Simulation summary

We ran PET-MAD-S 1.6 (machine-learned potential) on LN-type zinc metastannate (+1.5% uniaxial strain along [1-100]) and found that its E$_{strain}$ is 1.839 meV/atom and its σ$_{uniaxial}$ (tensile > 0) is 3.488 GPa.

We ran r2SCAN meta-GGA on LaAlTe2 (Pm) (-1.2% uniaxial strain along [001]) and found that its E$_{strain}$ is 1.229 meV/atom and its σ$_{uniaxial}$ (tensile > 0) is -1.123 GPa.

We ran r2SCAN meta-GGA on tetragonal ZnGa$_2$GeN$_4$ (I$\bar{4}$2m) (+4.5% biaxial strain in the (001) plane, other dimensions held) and found that its E$_{strain}$ is 54.33 meV/atom and its mean in-plane stress (negative in compression) is 15.60 GPa.

When monoclinic Sr$_2$TaNbF$_{14}$ (Pm) (-0.75% biaxial strain in the (001) plane) is calculated with r2SCAN meta-GGA, the E$_{strain}$ is 0.497 meV/atom and the mean in-plane stress (negative in compression) is -0.801 GPa.

We ran GFN1-xTB (tight binding) on trigonal In$_2$AlP$_2$As (P3m1) (-4.5% biaxial strain in the (0001) plane, other dimensions held) and found that its E$_{strain}$ is 54.76 meV/atom and its mean in-plane stress (negative in compression) is -8.817 GPa.

We ran r2SCAN meta-GGA on orthorhombic Sc$_2$InGaN$_4$ (Cmmm) (+3.6% biaxial strain in the (100) plane) and found that its E$_{strain}$ is 38.32 meV/atom and its mean in-plane stress (negative in compression) is 14.51 GPa.

When BeHg2ZnTe4 (R3m) (+2.4% biaxial strain in the (10-10) plane, other dimensions held) is calculated with MACE-MPA-0 (machine-learned potential), the E$_{strain}$ is 10.45 meV/atom and the mean in-plane stress (negative in compression) is 2.088 GPa.

When TiSnPtS6 (P3m1) (+3.6% shear strain between [1-100] and [11-20]) is calculated with r²SCAN+D3(BJ), the E$_{strain}$ is 4.978 meV/atom and the shear stress component is 2.168 GPa.

We ran GGA-PBEsol on zinc-blende SiGe (F-43m) (+1% uniaxial strain along [110]) and found that its E$_{strain}$ is 0.925 meV/atom and its σ$_{uniaxial}$ (tensile > 0) is 1.398 GPa.

We ran PET-MAD-S 1.6 (machine-learned potential) on rhombohedral magnesium selenide (R3m) (+3% uniaxial strain along [1-100]) and found that its E$_{strain}$ is 3.475 meV/atom and its σ$_{uniaxial}$ (tensile > 0) is 1.438 GPa.

We ran EAM (force field) on Ti3Pt (Pm-3n) (+1.5% shear strain between [001] and [110]) and found that its E$_{strain}$ is 0.159 meV/atom and its shear stress component is 0.198 GPa.

We ran MACE-MPA-0 (machine-learned potential) on orthorhombic TiIr (Cmmm) (+1.5% biaxial strain in the (001) plane) and found that its E$_{strain}$ is 8.176 meV/atom and its mean in-plane stress (negative in compression) is 5.820 GPa.

When cubic gallium arsenide (+0.75% shear strain between [110] and [001]) is calculated with r2SCAN meta-GGA, the E$_{strain}$ is 0.230 meV/atom and the shear stress component is 0.448 GPa.

We ran MACE-MPA-0+D3(BJ) (machine-learned potential) on monoclinic Ba$_2$CuAgCd$_2$S$_5$ (Cm) (+2.25% biaxial strain in the (001) plane) and found that its E$_{strain}$ is 5.861 meV/atom and its mean in-plane stress (negative in compression) is 1.752 GPa.

When cubic perovskite rubidium magnesium chloride (+0.5% biaxial strain in the (110) plane) is calculated with r²SCAN+D4, the E$_{strain}$ is 0.288 meV/atom and the mean in-plane stress (negative in compression) is 0.368 GPa.

We ran rVV10 on monoclinic Ge$_3$O$_4$ (P2$_1$/c) (+1.5% uniaxial strain along [001]) and found that its E$_{strain}$ is 1.018 meV/atom and its σ$_{uniaxial}$ (tensile > 0) is 1.665 GPa.

When trigonal GaAl$_3$N$_3$As (P3m1) (-2.4% biaxial strain in the (0001) plane, other dimensions held) is calculated with DFT-LDA (remark: doubtful), the E$_{strain}$ is 15.60 meV/atom.

We ran MACE-MPA-0 (machine-learned potential) on monoclinic Ca$_5$B$_3$O$_9$F (Cm) (+0.75% uniaxial strain along [010]) and found that its E$_{strain}$ is 0.258 meV/atom and its σ$_{uniaxial}$ (tensile > 0) is 0.841 GPa.

When trigonal Ga$_4$P$_3$As (P3m1) (+0.5% biaxial strain in the (11-20) plane) is calculated with r2SCAN meta-GGA, the E$_{strain}$ is 0.608 meV/atom and the mean in-plane stress (negative in compression) is 0.929 GPa.

We ran MACE-MPA-0 (machine-learned potential) on CaMnRhP2 (I-4m2) (+1% uniaxial strain along [100]) and found that its E$_{strain}$ is 0.892 meV/atom and its σ$_{uniaxial}$ (tensile > 0) is 1.824 GPa.

We ran r2SCAN meta-GGA on rhombohedral KNbO3 (R3m) (+1% uniaxial strain along [1-100]) (remark: doubtful: the cells may differ in a second way, such as a distortion that only some of them made, so their differences needn't come from the stated change) and found that its E$_{strain}$ is 0.180 meV/atom and its σ$_{uniaxial}$ (tensile > 0) is 0.349 GPa.

When cubic magnesium silicide (Fm$\bar{3}$m) (-1% biaxial strain in the (111) plane) is calculated with GGA-PBEsol, the E$_{strain}$ is 1.794 meV/atom and the mean in-plane stress (negative in compression) is -1.381 GPa.

When zinc-blende silicon carbide (+1.5% shear strain between [110] and [001]) is calculated with PET-MAD-S 1.6 (machine-learned potential), the E$_{strain}$ is 1.711 meV/atom and the shear stress component is 3.473 GPa.

When Ga2AlPAs2 (I-4m2) (+0.8% biaxial strain in the (001) plane) is calculated with GFN1-xTB (tight binding), the E$_{strain}$ is 0.812 meV/atom and the mean in-plane stress (negative in compression) is 0.686 GPa.

When trigonal In$_3$Al$_3$Sb$_2$As$_4$ (P3m1) (-3% biaxial strain in the (11-20) plane, other dimensions held) is calculated with MACE-MPA-0 (machine-learned potential), the E$_{strain}$ is 22.12 meV/atom and the mean in-plane stress (negative in compression) is -4.452 GPa.

When KIrS2 (R3m) (+3% uniaxial strain along [0001], other dimensions held) is calculated with SCAN, the E$_{strain}$ is 5.199 meV/atom and the σ$_{uniaxial}$ (tensile > 0) is 2.868 GPa.

We ran PET-OMat-S (machine-learned potential) on orthorhombic NbZr$_2$C (Cmcm) (+3% biaxial strain in the (010) plane) and found that its E$_{strain}$ is 21.96 meV/atom and its mean in-plane stress (negative in compression) is 6.633 GPa.

When orthorhombic TlInZnSiTe$_4$ (I222) (+1.5% uniaxial strain along [100]) is calculated with GGA-PBEsol, the E$_{strain}$ is 1.101 meV/atom and the σ$_{uniaxial}$ (tensile > 0) is 0.826 GPa.

We ran PET-OMat-S (machine-learned potential) on tetragonal InBSb$_2$ (P$\bar{4}$m2) (-2% uniaxial strain along [100]) and found that its E$_{strain}$ is 1.378 meV/atom and its σ$_{uniaxial}$ (tensile > 0) is -0.885 GPa.

We ran r2SCAN meta-GGA on kesterite CZTS (+2.4% biaxial strain in the (001) plane) and found that its E$_{strain}$ is 5.908 meV/atom and its mean in-plane stress (negative in compression) is 1.948 GPa.

When orthorhombic Ba$_4$P$_2$O (Cmce) (-0.5% biaxial strain in the (001) plane) is calculated with GGA-PBEsol, the E$_{strain}$ is 0.281 meV/atom and the mean in-plane stress (negative in compression) is -0.295 GPa.

When tetragonal AgAlSiS$_4$ (I$\bar{4}$) (+0.5% biaxial strain in the (001) plane) is calculated with MACE-MPA-0 (machine-learned potential), the E$_{strain}$ is 0.139 meV/atom and the mean in-plane stress (negative in compression) is 0.201 GPa.